Simulation summary

1. In3Al2PSb4 [#8]: DFT (r2SCAN) reciprocal of the direction-averaged inverse hole effective mass 0.120 mₑ
2. Mg2NH [#227]: SCAN+rVV10 (remark: doubtful) reciprocal of the direction-averaged inverse hole effective mass 1.165 mₑ
3. BaInGaO4 [#74]: PBEsol+D3 (remark: doubtful) reciprocal of the direction-averaged inverse hole effective mass 2.422 mₑ
4. SnSiO4 [#186]: hybrid DFT (HSE06) (remark: doubtful) reciprocal of the direction-averaged inverse hole effective mass 2.756 mₑ
5. ScHOSe [#11]: DFT (PBEsol) reciprocal of the direction-averaged inverse hole effective mass 0.614 mₑ
6. SrPdF6 [#166]: r2SCAN+rVV10 (remark: doubtful) reciprocal of the direction-averaged inverse hole effective mass 4.397 mₑ
7. K2Na2PdPtAs4 [C2/m]: WC reciprocal of the direction-averaged inverse hole effective mass 0.623 mₑ
8. ZrSnPtSe6 [Cm]: MS1 reciprocal of the direction-averaged inverse hole effective mass 0.514 mₑ
9. NbSe2Br2 [#12]: MS1 reciprocal of the direction-averaged inverse hole effective mass 1.877 mₑ
10. SrNb2O6 [P-31m]: DFT (LDA) (remark: doubtful) reciprocal of the direction-averaged inverse hole effective mass 3.229 mₑ
11. Sn3S4Se2 [#146], 2D slab, 1 layer: DFT (LDA) reciprocal of the direction-averaged inverse hole effective mass 0.493 mₑ
12. KSnFI2 [P21/m], sheet, 1 layer: rVV10 reciprocal of the direction-averaged inverse hole effective mass 0.672 mₑ